r2SCAN meta-GGA predicts that Al3Fe2 (I4/mmm) has a unscreened plasma energy of free electrons of 2.93 eV, a lowest plasmon of 19.98 eV, a sunlight absorbed by an opaque piece of 53 %, a daylight through a 10 nm film of 28 % and a mean interband ε2 from 800 to 2500 nm of 17.
r2SCAN meta-GGA predicts that GaZr4Sb (P4/mcc) has a unscreened plasma energy of free electrons of 3.01 eV, a least unscreened plasma energy over polarisations of 2.43 eV, a lowest plasmon of 16.56 eV, a sunlight absorbed by an opaque piece of 45 %, a daylight through a 10 nm film of 24 % and a width of hyperbolic range of 0.00 eV.
r2SCAN meta-GGA gives Ni2SrSb2 (P4/nmm) a unscreened plasma energy of free electrons of 4.09 eV, a least unscreened plasma energy over polarisations of 2.54 eV, a lowest plasmon of 14.43 eV, a plasmonic quality −ε1/ε2 at 633 nm of 0.25, a sunlight absorbed by an opaque piece of 45 % and a daylight through a 10 nm film of 47 %.
r2SCAN meta-GGA gives Ti2Ni5Cu (I4/mmm) a unscreened plasma energy of free electrons of 2.64 eV, a lowest plasmon of 13.11 eV, a sunlight absorbed by an opaque piece of 39 %, a daylight through a 10 nm film of 9 %, a width of hyperbolic range of 0.00 eV and a mean interband ε2 from 800 to 2500 nm of 23.
r2SCAN meta-GGA predicts that NpB2 (P6/mmm) has a unscreened plasma energy of free electrons of 4.23 eV, a least unscreened plasma energy over polarisations of 4.02 eV, a lowest plasmon of 18.43 eV, a sunlight absorbed by an opaque piece of 41 %, a daylight through a 10 nm film of 20 % and a width of hyperbolic range of 0.00 eV.
r2SCAN meta-GGA predicts that Ga2Ir2Sc (P4/mbm) has a unscreened plasma energy of free electrons of 5.08 eV, a least unscreened plasma energy over polarisations of 4.91 eV, a lowest plasmon of 19.49 eV, a plasmonic quality −ε1/ε2 at 633 nm of 0.18, a sunlight absorbed by an opaque piece of 42 % and a daylight through a 10 nm film of 31 %.
r2SCAN meta-GGA gives Cu3Ni2Hf3 (P-62m) a unscreened plasma energy of free electrons of 3.75 eV, a least unscreened plasma energy over polarisations of 2.86 eV, a lowest plasmon of 15.72 eV, a plasmonic quality −ε1/ε2 at 633 nm of 0.05, a sunlight absorbed by an opaque piece of 40 % and a daylight through a 10 nm film of 27 %.
r2SCAN meta-GGA predicts that NiFe2 (P-3m1) has a unscreened plasma energy of free electrons of 7.09 eV, a least unscreened plasma energy over polarisations of 6.98 eV, a lowest plasmon of 6.99 eV, a plasmonic quality −ε1/ε2 at 633 nm of 0.17, a sunlight absorbed by an opaque piece of 34 % and a daylight through a 10 nm film of 21 %.
r2SCAN meta-GGA gives ordered Ba0.2Ca0.8Mg (P4/mmm) a unscreened plasma energy of free electrons of 4.31 eV, a least unscreened plasma energy over polarisations of 3.65 eV, a lowest plasmon of 9.27 eV, a plasmonic quality −ε1/ε2 at 633 nm of 0.55, a sunlight absorbed by an opaque piece of 32 % and a daylight through a 10 nm film of 40 %.
r2SCAN meta-GGA gives In4Pt4La (P6_3/mmc) a unscreened plasma energy of free electrons of 4.93 eV, a least unscreened plasma energy over polarisations of 3.25 eV, a lowest plasmon of 12.27 eV, a plasmonic quality −ε1/ε2 at 633 nm of 0.36, a sunlight absorbed by an opaque piece of 38 % and a daylight through a 10 nm film of 32 %.
r2SCAN+rVV10 predicts that TiTeS (P3m1) has a unscreened plasma energy of free electrons of 1.68 eV, a least unscreened plasma energy over polarisations of 0.56 eV, a lowest plasmon of 5.85 eV, an interband onset of 0.44 eV, a sunlight absorbed by an opaque piece of 55 % and a daylight through a 10 nm film of 38 %.
r2SCAN meta-GGA predicts that AuNb3N (Cmcm) has a unscreened plasma energy of free electrons of 3.06 eV, a least unscreened plasma energy over polarisations of 2.55 eV, a lowest plasmon of 16.13 eV, a sunlight absorbed by an opaque piece of 41 %, a daylight through a 10 nm film of 18 % and a width of hyperbolic range of 0.00 eV.
r2SCAN meta-GGA predicts that Sc2SiSb (Cmcm) has a unscreened plasma energy of free electrons of 2.54 eV, a least unscreened plasma energy over polarisations of 1.75 eV, a lowest plasmon of 15.99 eV, a sunlight absorbed by an opaque piece of 52 %, a daylight through a 10 nm film of 26 % and a width of hyperbolic range of 0.00 eV.
r2SCAN meta-GGA predicts that Ga2ZnAgLa (I-4m2) has a unscreened plasma energy of free electrons of 5.48 eV, a least unscreened plasma energy over polarisations of 5.12 eV, a lowest plasmon of 12.75 eV, a sunlight absorbed by an opaque piece of 41 %, a daylight through a 10 nm film of 27 % and a width of hyperbolic range of 0.00 eV.
r2SCAN meta-GGA predicts that Bi2Pd3Se2 (I2_13) has a unscreened plasma energy of free electrons of 3.50 eV, a lowest plasmon of 12.60 eV, a sunlight absorbed by an opaque piece of 43 %, a daylight through a 10 nm film of 26 % and a mean interband ε2 from 800 to 2500 nm of 36.
r2SCAN meta-GGA predicts that AlPdRuSc (P4mm) has a unscreened plasma energy of free electrons of 3.51 eV, a least unscreened plasma energy over polarisations of 2.69 eV, a lowest plasmon of 15.28 eV, a plasmonic quality −ε1/ε2 at 633 nm of 0.16, a sunlight absorbed by an opaque piece of 45 % and a daylight through a 10 nm film of 33 %.
r2SCAN meta-GGA predicts that ZnCuHfSc (P4mm) has a unscreened plasma energy of free electrons of 3.54 eV, a least unscreened plasma energy over polarisations of 3.37 eV, a lowest plasmon of 13.86 eV, a sunlight absorbed by an opaque piece of 47 %, a daylight through a 10 nm film of 30 % and a width of hyperbolic range of 0.00 eV.
r2SCAN meta-GGA predicts that FeMnV6 (P4/mmm) has a unscreened plasma energy of free electrons of 5.31 eV, a lowest plasmon of 10.35 eV, a sunlight absorbed by an opaque piece of 38 %, a daylight through a 10 nm film of 12 %, a width of hyperbolic range of 0.00 eV and a mean interband ε2 from 800 to 2500 nm of 38.
r2SCAN+rVV10 predicts that AgPb2Cl6 (P42/mnm) has a unscreened plasma energy of free electrons of 1.52 eV, a least unscreened plasma energy over polarisations of 0.47 eV, a lowest plasmon of 1.25 eV, a width of clear window above plasmon of 0.68 eV, a sunlight absorbed by an opaque piece of 81 % and a daylight through a 10 nm film of 89 %.
r2SCAN meta-GGA gives Zn3RhY2 (Cm) a unscreened plasma energy of free electrons of 3.57 eV, a least unscreened plasma energy over polarisations of 2.69 eV, a lowest plasmon of 13.15 eV, a plasmonic quality −ε1/ε2 at 633 nm of 0.48, a sunlight absorbed by an opaque piece of 36 % and a daylight through a 10 nm film of 29 %.
r2SCAN meta-GGA predicts that Mo5W4Zr (P4/mmm) has a unscreened plasma energy of free electrons of 5.36 eV, a least unscreened plasma energy over polarisations of 4.33 eV, a lowest plasmon of 15.21 eV, a plasmonic quality −ε1/ε2 at 633 nm of 0.20, a sunlight absorbed by an opaque piece of 35 % and a daylight through a 10 nm film of 18 %.
r2SCAN meta-GGA gives Al3CuPd4La2 (P-4m2) a unscreened plasma energy of free electrons of 4.53 eV, a least unscreened plasma energy over polarisations of 3.14 eV, a lowest plasmon of 11.86 eV, a plasmonic quality −ε1/ε2 at 633 nm of 0.64, a sunlight absorbed by an opaque piece of 34 % and a daylight through a 10 nm film of 36 %.
r2SCAN meta-GGA gives HfBe (Cmcm) a unscreened plasma energy of free electrons of 4.61 eV, a least unscreened plasma energy over polarisations of 3.53 eV, a lowest plasmon of 18.25 eV, a plasmonic quality −ε1/ε2 at 633 nm of 0.31, a sunlight absorbed by an opaque piece of 42 % and a daylight through a 10 nm film of 37 %.
r2SCAN meta-GGA gives Pd9ZrCa2 (P4/mmm) a unscreened plasma energy of free electrons of 3.63 eV, a lowest plasmon of 9.10 eV, a sunlight absorbed by an opaque piece of 47 %, a daylight through a 10 nm film of 17 %, a width of hyperbolic range of 0.00 eV and a mean interband ε2 from 800 to 2500 nm of 21.